{"compound": "TaHf4Se8Te2", "space_group": "P3m1, No. 156", "method": "vdW-DF-cx", "density of electronic states g(E) within roughly 0.4 eV on either side of the Fermi level [states/eV per atom]": 0.287}
{"compound": "Zr3Sb", "space_group": "I-4, No. 82", "method": "WC", "density of electronic states g(E) within roughly 0.4 eV on either side of the Fermi level [states/eV per atom]": 0.899}
{"compound": "Ta2W3TiC6", "space_group": "P4mm", "method": "BLYP", "density of electronic states g(E) within roughly 0.4 eV on either side of the Fermi level [states/eV per atom]": 0.414}
{"compound": "La4SiSbSe2", "space_group": "Imma, No. 74", "method": "mBEEF", "density of electronic states g(E) within roughly 0.4 eV on either side of the Fermi level [states/eV per atom]": 0.381}
{"compound": "NbHf3O8", "space_group": "Cmmm, No. 65", "system": "uniaxially strained by +2% along [001]", "method": "HSE12s", "remark": "doubtful: a missing or small moment may come from starting with too little spin, or none", "density of electronic states g(E) within roughly 0.4 eV on either side of the Fermi level [states/eV per atom]": 0.234}
{"compound": "Y2C3", "space_group": "I-43d", "system": "-3% uniaxial strain along [110]", "method": "r2SCAN meta-GGA", "density of electronic states g(E) within roughly 0.4 eV on either side of the Fermi level [states/eV per atom]": 0.291, "energy difference ΔE with respect to the unstrained lattice [meV/atom]": 3.644, "uniaxial stress (+ tensile, − compressive) [GPa]": -4.372}
{"compound": "Mg2Cu3Si-type Co3Mn2Ge", "method": "HSE06 hybrid DFT", "density of electronic states g(E) within roughly 0.4 eV on either side of the Fermi level [states/eV per atom]": 0.316, "near-EF spin polarization [%]": -14.55, "largest single-site spin moment (m_max) [Bohr magnetons]": 4.185}
{"compound": "Ni9FeHf2", "space_group": "P4/mmm, No. 123", "method": "DFT-LDA", "density of electronic states g(E) within roughly 0.4 eV on either side of the Fermi level [states/eV per atom]": 0.551, "near-EF spin polarization [%]": -20.28, "largest single-site spin moment (m_max) [Bohr magnetons]": 3.023}
{"compound": "Pd5Mn", "space_group": "Amm2, No. 38", "method": "DFT (PBEsol)", "density of electronic states g(E) within roughly 0.4 eV on either side of the Fermi level [states/eV per atom]": 1.296, "largest single-site spin moment (m_max) [Bohr magnetons]": 3.912}
{"compound": "CrGeAl2", "space_group": "I4/mmm, No. 139", "system": "at 5 GPa", "method": "DFT (PBEsol)", "density of electronic states g(E) within roughly 0.4 eV on either side of the Fermi level [states/eV per atom]": 0.593, "largest single-site spin moment (m_max) [Bohr magnetons]": 1.845, "MCA energy (positive for easy-axis anisotropy) [meV/atom]": 0.010, "uniaxial magnetocrystalline anisotropy constant Ku (positive for easy axis) [MJ/m³]": 0.117, "μ_orb of the most magnetic element [Bohr magnetons]": -0.017}
{"compound": "Bi2Au8Sb", "space_group": "C2/m, No. 12", "method": "r2SCAN meta-GGA", "density of electronic states g(E) within roughly 0.4 eV on either side of the Fermi level [states/eV per atom]": 0.367}
{"compound": "Ag2Pt9Cr", "space_group": "P4/mmm, No. 123", "method": "HSE06 hybrid DFT", "density of electronic states g(E) within roughly 0.4 eV on either side of the Fermi level [states/eV per atom]": 0.609, "near-EF spin polarization [%]": 6.59, "largest single-site spin moment (m_max) [Bohr magnetons]": 3.208}
{"compound": "Au2ZnRh2Y3", "space_group": "Ama2, No. 40", "system": "applied [100]–[001] shear of +4.5%", "method": "BEEF-vdW", "density of electronic states g(E) within roughly 0.4 eV on either side of the Fermi level [states/eV per atom]": 0.605}
{"compound": "Cr3Te4", "space_group": "R-3, No. 148", "system": "at the lattice parameters of Cr3Se4", "method": "r2SCAN meta-GGA", "remark": "doubtful: the average over energy may be far from the value at the Fermi level itself, and can even change the other way", "density of electronic states g(E) within roughly 0.4 eV on either side of the Fermi level [states/eV per atom]": 0.559}
{"compound": "BiLa4As2Te", "space_group": "Imma, No. 74", "method": "r2SCAN meta-GGA", "density of electronic states g(E) within roughly 0.4 eV on either side of the Fermi level [states/eV per atom]": 0.318, "total energy with respect to the P2/m-ordered phase [meV/atom]": 29.24}
{"compound": "Co2USi2", "space_group": "Fmmm, No. 69", "method": "DFT (PBEsol)", "density of electronic states g(E) within roughly 0.4 eV on either side of the Fermi level [states/eV per atom]": 1.667, "largest single-site spin moment (m_max) [Bohr magnetons]": 1.295}
{"compound": "FeGaZn3O6", "space_group": "R3m, No. 160", "system": "at the lattice parameters of Zn3InFeO6", "method": "DFT-LDA", "density of electronic states g(E) within roughly 0.4 eV on either side of the Fermi level [states/eV per atom]": 0.250, "near-EF spin polarization [%]": -69.35, "largest single-site spin moment (m_max) [Bohr magnetons]": 2.333}
{"compound": "In7NAs3Sb3", "space_group": "R3m", "method": "r2SCAN meta-GGA", "density of electronic states g(E) within roughly 0.4 eV on either side of the Fermi level [states/eV per atom]": 0.097}
{"compound": "Pt8La2P", "space_group": "Amm2, No. 38", "method": "r2SCAN meta-GGA", "density of electronic states g(E) within roughly 0.4 eV on either side of the Fermi level [states/eV per atom]": 0.429}
{"compound": "Ruddlesden–Popper V2Sr3O7", "system": "uniaxially strained by +3.6% along [100]", "method": "DFT (PBEsol)", "density of electronic states g(E) within roughly 0.4 eV on either side of the Fermi level [states/eV per atom]": 0.324, "largest single-site spin moment (m_max) [Bohr magnetons]": 0.000}
{"compound": "Al7Co5", "space_group": "Amm2, No. 38", "method": "HISS", "remark": "doubtful: the run may have ended in a false, metastable or unconverged electronic or spin state", "density of electronic states g(E) within roughly 0.4 eV on either side of the Fermi level [states/eV per atom]": 0.232, "near-EF spin polarization [%]": -18.62, "largest single-site spin moment (m_max) [Bohr magnetons]": 1.682}
{"compound": "InRh2Fe", "space_group": "Fm-3m, No. 225", "method": "r2SCAN meta-GGA", "density of electronic states g(E) within roughly 0.4 eV on either side of the Fermi level [states/eV per atom]": 0.780, "near-EF spin polarization [%]": -59.77, "largest single-site spin moment (m_max) [Bohr magnetons]": 3.439}
{"compound": "Ti4Ru2NiAl9", "space_group": "P4mm", "system": "+1% uniaxial strain along [001]", "method": "DFT-LDA", "density of electronic states g(E) within roughly 0.4 eV on either side of the Fermi level [states/eV per atom]": 0.708}
{"compound": "Cd6TeSe5", "space_group": "P1, No. 1", "method": "WC", "density of electronic states g(E) within roughly 0.4 eV on either side of the Fermi level [states/eV per atom]": 0.075}